Simulation summary

| Compound | Space group | Case | Theory | Remark | Result |
|---|---|---|---|---|---|
| interface between SiO₂ and Si(001) | - | Si dangling bond (backed by three Si, a model of the Pb1 centre) near the interface, 0.6 Å into the Si from interface 2, total charge 0, reaction: Si• + H2 → Si-H + H | RPBE | one path at one site in one model; the same calculation in HSE06 missed its lab check | activation energy of the forward reaction 1.13 eV |
| polar orthorhombic (Pca21) HfO2 with Ba on 3.12% of the cation sites and compensating vacancies on 1.56% of the O sites | - | (001) film at +2% biaxial strain, one quasi-random Hf31BaO63 cell | r²SCAN+rVV10 | - | effective coordination number around Ba 7.0; average bond length l_av of Ba 2.611 Å; effective coordination number around Hf 6.5; average bond length l_av of Hf 2.139 Å; effective coordination number around O 3.3; average bond length l_av of O 2.140 Å |
| substitutional Ni on the S site in freestanding 2H-WS₂ monolayer | - | - | rev-vdW-DF2 | - | favoured charge state q for E_F in the middle of the gap 0.00 e |
| interstitial C near the interface of SiO2 on 4H-SiC(1-100) | - | 0.1 Å into the amorphous SiO2 from interface 1, bonded to 1 C + 1 O + 1 Si at charge +2, bonded to 1 C + 3 Si at charge -2 | HISS | one site in one model; one charge is only metastable; the same calculation in HSE06 missed its lab check | E(-1/-2) − E_V in terms of the 4H-SiC valence band edge 3.92 eV |
| diamond cubic Si | Fd3̄m, No. 227 | nearest-neighbor Zn_{Si}–Oᵢ pair, lowest-energy structure taken separately for each charge | DD-r²SCAN | the pair may not be bound | relaxation volume ΔV_rel of the -2 charge state, Fermi energy at the valence band edge 12.1 Å^3; relaxation volume for q = -2, E_F at the CBM 17.6 Å^3; min. slope of formation energy vs. (001) biaxial tensile strain across orientational variants of the defect, q = -2, E_F = VBM -98 meV/%; biaxial strain coefficient of the defect formation energy ((001) plane, tensile positive), highest value over all orientations, charge state -2, Fermi energy at the valence-band edge -88 meV/%; rate of change of the formation energy with uniaxial-stress tensile strain along [110], q = -2, Fermi energy at the valence band edge, lowest value over orientations -96 meV/%; upper limit over orientations of the formation energy vs. tensile strain slope, uniaxial stress along [110], charge -2, Fermi energy at the valence band edge 4 meV/% |
| InGaZnO₄ in a low-density amorphous state at 5.24 g/cm³ | - | In atom (bonded to 5 O; 3.33 Å from the defect) at interstitial H (charge -1; as H on metal; nearest metals Zn at 1.8 Å, In at 1.9 Å, Zn at 2.7 Å, Ga at 2.7 Å and In at 2.8 Å) | r²SCAN | not checked against measurements; a learned potential made the glass; usually not the lowest form at this charge; includes a lasting rearrangement of the glass; without the cell's charged background, about 0.2 eV higher per unit of positive charge; with the core hole its sign may differ | initial-state In 1s core-level shift (CLS) from the mean In binding energy in the defect-free film 0.27 eV; initial-state In 1s core-level shift (CLS) from the same atom's binding energy in the pristine structure -0.08 eV |
| gas-phase ligand exchange between MoO₂I₂ and SiH₂Cl₂ to form MoO₂ClI and SiH₂ClI | - | - | ωB97X-D3(BJ) | - | activation entropy ΔS‡ at 298 K and 1 bar for the singlet pathway from isolated reactants -175.8 J/(mol K); ZPE contribution to ΔH‡ relative to the separated reactants on the singlet surface 2.3 kJ mol⁻¹ |
| gas-phase ligand exchange between SnCl₄ and SiH₂Cl₂ to form SnHCl₃ and SiHCl₃ | - | - | PBE0-D3(BJ)//ωB97X-D3(BJ) | not checked against measurements | enthalpy of activation at 298 K (singlet pathway, from separated reactants) 113.9 kJ mol⁻¹ |
| Ru | P6₃/mmc, No. 194 | substitutional Mg on the Ru site at a prismatic ⟨a⟩ edge dislocation, b = 1/3⟨11-20⟩, ξ ∥ [0001], gliding on (11̄00), periodic images of the defect 8.5 Å apart along the line | PBEsol | the same calculation in r2SCAN missed its lab check in other metals | defect–dislocation binding energy, positive for attraction 1.89 eV |
| the reactant complex of the gas-phase oxidative addition Ru(cod)(CO)2 + NH3 → RuH(NH2)(cod)(CO)2 | - | singlet; cod: 1,5-cyclooctadiene | PBE0-D3(BJ)//ωB97X-D3(BJ) | not checked against measurements | enthalpy minus the summed enthalpies of the isolated reactants, all at 298 K -69.4 kJ mol⁻¹ |
| a free-standing (010) film of 7 cation layers cut from monoclinic (P21/c) ZrO2 | - | bare | r²SCAN+rVV10 | not checked against measurements | ⟨d_M–O⟩ for surface μ_2-O 1.99 Å; mean QTAIM charge of surface O with 2 nearest-neighbour cations -1.24 e; ⟨d_M–O⟩ for surface μ_4-O 2.24 Å; mean QTAIM charge of surface O with 4 nearest-neighbour cations -1.38 e |
| CH3C(CH2)OH adsorbed on Ni/Si-terminated NiSi(111) | - | - | optB88-vdW//rev-vdW-DF2 | the same calculation in rev-vdW-DF2 missed its lab check | adsorption energy E_ads (negative = bound) -1.75 eV; formation energy relative to CH₄(g), H₂O(g) and H₂(g) 1.56 eV |
| bixbyite In2O3 | Ia-3 | C on O's site next to Mo on In's site, charge +3, C1 symmetry, local vibrational mode: the highest of 2, an asymmetric O-C-Mo stretch | HSE06 at r²SCAN's lattice | its lab check passed, but had no case like this | mode frequency (harmonic) 1396 cm⁻¹ |
| OH-terminated amorphous Al₂O₃ (7.2 OH nm⁻²) | - | H2 adsorbed on a full inhibitor layer of 1,2,4-triazole (bound by triazole + OH* → C2H2N3* + H2O; 2.7 per nm²), A = 1.11 nm² per cell | HSE06-D3(BJ)//r²SCAN+rVV10 | r2SCAN+rVV10 missed its lab check on layers' densities and losses; one patch of a glass that a learned potential made; the slab has a lower form | energy of molecular adsorption, with negative values meaning bound -0.07 eV |
| Co₆HfGe₆ | P6/mmm, No. 191 | r2SCAN-relaxed structure | PBEsol + Boltzmann transport with a constant relaxation time | the same calculation in r2SCAN missed its lab check on Hall coefficients for a constant mean free path; so anisotropic that a polycrystal's value can lie far from the mean | ordinary low-field Hall coefficient R_H for B ∥ a at 295 K (negative for electrons) 2.17 ×10⁻¹⁰ m³/C; low-field ordinary Hall coefficient R_H at 295 K for B ∥ c 5.83 ×10⁻¹⁰ m³/C; ordinary ⟨R_H⟩ (295 K, B → 0, orientation average) 3.39 ×10⁻¹⁰ m³/C |
| Si₃H₈* dissociation to SiH₃SiH₂SiH₂* and H* on C54-phase TiSi₂(131) with mixed Si/Ti termination (indexed with a < b < c) | - | - | rev-vdW-DF2 | this method missed its lab check; it probably has a faster way to split | intrinsic activation energy of the surface step, from the adsorbed reactant 0.12 eV; transition-state energy relative to the gas-phase reactant -2.12 eV |
| O vacancy holding two H in amorphous In-Zn oxide (In:Zn = 1:1) | - | - | HSE06 | a learned potential made the glass; not checked against measurements | SD over sites of the lowest one-hop barrier, H moving among the metal atoms, q = 0 0.16 eV |
| Si0.5Ge0.5(100)-(2×1), with one H on each dimer atom | - | reaction Si-H* + ZrCl4 → Si-ZrCl3* + HCl (ligand exchange on a hydrogen-ended surface), 1.22 nm² cell | transition-state theory on ωB97M-V//r²SCAN+rVV10 with a CCSD(T) cluster correction | not checked against measurements; one random arrangement of the alloy; the products lie above the transition state | log10 of the rate constant in s⁻¹ from the adsorbed state at 300 °C -1.8; log10 of the rate constant in s⁻¹ from the adsorbed state at 400 °C 0.5 |
| gas-phase dissociation Si(OEt)3 → Si(OEt)2 + OEt | - | - | ωB97M-V//ωB97X-D3(BJ) | not checked against measurements; a structure keeps a stray imaginary mode | bond dissociation energy at 0 K 2.59 eV |
| splitting of chemisorbed CH₃F into adsorbed CH₃ and a fluorine adatom on Si-terminated NbSi₂(101̄2) | - | - | RPBE//rev-vdW-DF2 | not checked against measurements | ΔE of reaction with adsorbates at infinite separation -1.98 eV |
| sinoite (Si₂N₂O) | - | nearest-neighbor V_{N}–V_{Si} pair, charge +1, spin 1, about C1 symmetry, nucleus: Si with 2 O at 1.63 to 1.64 Å and 2 N at 1.72 to 1.93 Å, part of the defect, 3.31 Å from the atom with the most spin | HSE06 | the isotropic part lacks core polarization | ²⁹Si isotropic hyperfine coupling constant -8.19 MHz; axial spin-dipolar term b of the ²⁹Si A-tensor (A∥ = a_iso + 2b) -1.59 MHz |
| Ni₂HfSi₂ | I4/mmm, No. 139 | - | HSE06 | not checked against measurements | ballistic conductance per unit area across the (001) plane 0.912 ×10¹⁵ S/m²; ballistic conductance per unit area across the (100) plane 0.689 ×10¹⁵ S/m²; ballistic conductance per unit area across the (110) plane 0.659 ×10¹⁵ S/m²; ballistic conductance per unit area across the (101) plane 0.732 ×10¹⁵ S/m²; ballistic conductance per unit area across the (111) plane 0.671 ×10¹⁵ S/m²; average Sharvin conductance per unit area over all plane orientations 0.765 ×10¹⁵ S/m² |
| host Ga-O bond close to the interface of an amorphous HfO₂ film on amorphous InGa₃Zn₂O₈ | - | 2.2 Å into the amorphous InGa3Zn2O8 from interface 1, total charge 0, reaction: Ga-O + NH3 → Ga-NH2 + H-O | HSE06 | one path at one site in one model; an end point may not be fully relaxed; not checked against measurements | energy change from the isolated neutral site and gaseous NH₃ to the initial state 0.56 eV |
| reaction Ru(CH3C(CH2)C(CH2)CH2)* → Ru* + CH3C(CH2)C(CH2)CH2* on Ru/Si-terminated CsCl-type RuSi(110) | - | - | optB88-vdW//rev-vdW-DF2 | the same calculation in rev-vdW-DF2 missed its lab check; a much lower path may exist; DFT didn't follow the whole path | intrinsic activation energy of the surface step, from the adsorbed reactant 2.83 eV |